{"compound": "CS2", "space_group": "Cmce, #64", "method": "r²SCAN+D3(BJ)", "volume per atom [Å³/atom]": 25.8}
{"compound": "Ti5Ir3 intermetallic", "space_group": "Im-3m, #229", "method": "PET-OMat-S (machine-learned potential)", "B0 [GPa]": 189}
{"compound": "alpha-F2Kr", "space_group": "I4/mmm, #139", "system": "P = 1 GPa", "method": "GLLB-SC", "remark": "doubtful: the differences between the cells may be largely numerical noise or rounding", "me* [m₀]": 1.55}
{"compound": "NbSn2 intermetallic", "space_group": "Fddd, #70", "system": "ε_biax = +0.8% in the (001) plane", "method": "SOGGA11", "density of states within about 0.4 eV of the Fermi energy [states/eV per atom]": 0.538}
{"compound": "nickel lutetium sulfide NiLu2S4", "space_group": "Fd-3m, #227", "method": "HSE06", "remark": "not the ground state", "magnetic moment per atom [μ_B/atom]": 0.29}
{"compound": "COSe", "space_group": "R3m, #160", "method": "HSE06+BSE", "lowest direct exciton binding energy [eV]": 3.783, "lowest bright exciton energy [eV]": 3.998}
{"compound": "CClSb", "space_group": "I4mm", "method": "LDA", "calculated direct band gap [eV]": 2.423}
{"compound": "SrCd6ZnAg3 intermetallic", "space_group": "Amm2, #38", "system": "P = 4 GPa", "method": "HSE06", "calculated electronic band gap [eV]": 0.00}
{"compound": "Mn5FePt2Ni8 intermetallic", "space_group": "P-1, #2", "method": "PBEsol", "cell length a [angstrom]": 4.374, "b-axis length [angstrom]": 6.741, "length of lattice vector c [angstrom]": 6.757, "mass density [g/cm³]": 10.56, "mean distance to the closest neighbouring atom [angstrom]": 2.479, "shortest center-to-vertex distance in the Ni coordination polyhedron [angstrom]": 2.454}
{"compound": "HfPtSSe3", "space_group": "Pm, #6", "method": "rVV10", "remark": "doubtful: the gap is so narrow that the bands may be crossed or inverted", "calculated direct band gap [eV]": 0.560}
{"compound": "tetragonal BaCoS2", "method": "MS-PBEl", "magnetic moment per atom [μ_B/atom]": 0.47}
{"compound": "nickel silicide NiSi", "space_group": "C2/m, #12", "system": "lattice parameters set to NiGe values", "method": "r2SCAN", "density of states within about 0.2 eV of the Fermi energy [states/eV per atom]": 0.370}
{"compound": "Sr4PdAu3 intermetallic", "space_group": "Pmm2, #25", "system": "+1.5% [001] uniaxial strain", "method": "r2SCAN", "remark": "doubtful", "density of states within about 0.2 eV of the Fermi energy [states/eV per atom]": 0.475}
{"compound": "niobium molybdenum lead germanide Nb3Mo3PbGe", "space_group": "R3, #146", "method": "PET-OMAD-S (machine-learned potential)", "B0 [GPa]": 187}
{"compound": "La4SeS3O4", "space_group": "Cm", "system": "at 6 GPa", "method": "PBEsol", "me* [m₀]": 0.51}
{"compound": "In2B3N4As", "space_group": "Imm2", "method": "r²SCAN+D3(BJ)", "mass density [g/cm³]": 5.696, "mean distance to the closest neighbouring atom [angstrom]": 1.754, "cell length a [angstrom]": 2.697, "b-axis length [angstrom]": 2.930, "length of lattice vector c [angstrom]": 29.00, "In-site bond distance averaged over the first neighbor shell [angstrom]": 2.155}
{"compound": "Al2NP", "space_group": "R3m, #160", "method": "PET-MAD-S 1.6+D3(BJ) (machine-learned potential)", "E_f [eV per atom]": -0.83}
{"compound": "Nb4Pt2In5 intermetallic", "space_group": "P2/m, #10", "method": "r2SCAN", "density of states within about 0.4 eV of the Fermi energy [states/eV per atom]": 0.502}
{"compound": "ScFe5 intermetallic", "space_group": "P6/mmm, #191", "method": "MS-B86bl", "density of states within about 0.2 eV of the Fermi energy [states/eV per atom]": 0.853, "near-EF spin polarization [%]": 1.08, "highest spin moment of any atom [Bohr magnetons]": 2.375}
{"compound": "CdPo", "space_group": "F-43m, #216", "method": "PBEsol0", "remark": "doubtful: the run may have ended in a false, metastable or unconverged electronic or spin state", "calculated electronic band gap [eV]": 0.49}
{"compound": "NbFe6Ir intermetallic", "space_group": "P4/mmm, #123", "method": "WC", "magnetic moment per atom [μ_B/atom]": 1.66}
{"compound": "molybdenum cobalt boride MoCoB2", "space_group": "Pnma, #62", "method": "r2SCAN", "E_f [eV per atom]": -0.35}
{"compound": "C28H16N2", "space_group": "C2/c, #15", "system": "P = 1.5 GPa", "method": "HSE06+D3", "calculated direct band gap [eV]": 2.188}
{"compound": "ruthenium palladium arsenide RuPdAs", "space_group": "F-43m, #216", "method": "AM05", "volume per atom [Å³/atom]": 15.5}
{"compound": "gold rhodium sulfide AuRhS2", "space_group": "P2/c, #13", "method": "r²SCAN50", "remark": "doubtful", "calculated direct band gap [eV]": 3.344}
{"compound": "ordered Rb0.5K0.5LiCdTe2", "space_group": "C222, #21", "method": "r2SCAN", "volume per atom [Å³/atom]": 32.1}
{"compound": "CdO7Si2Ti", "space_group": "C2, #5", "system": "lattice parameters set to CdZrSi2O7 values", "method": "M08-SO", "onset energy of strong light absorption (abs. coeff. 10/μm) [eV]": 7.800, "power reflection coefficient at 589 nm [%]": 6.676, "real part of the complex refractive index at 589 nm": 1.697, "extinction coefficient at 589 nm": 0.000, "real part of the complex refractive index at 193 nm": 1.915, "extinction coefficient at 193 nm": 0.000}
{"compound": "TaPt", "space_group": "Pmma", "method": "PBEsol", "frequency of the lowest Γ-point optical mode (negative values denote imaginary frequencies) [cm^-1]": 69.34}
{"compound": "AlGaSSeTe", "space_group": "Pc, #7", "system": "applied [100]–[010] shear of +3.38%", "method": "B1WC", "calculated direct band gap [eV]": 2.787}
{"compound": "B3Ca2N6NaSr2", "space_group": "Fmmm, #69", "method": "AM05", "volume per atom [Å³/atom]": 14.2}
{"compound": "calcium palladium oxide CaPdO3", "space_group": "P63mc, #186", "method": "PBEsol", "hole eff. mass (directional harmonic avg.) [m₀]": 2.008}
{"compound": "AgGaSe2", "space_group": "Cm", "method": "r2SCAN", "remark": "doubtful: it includes the strain energy of another functional's geometry", "E − E(I-42d ordering) [meV per atom]": 142.3}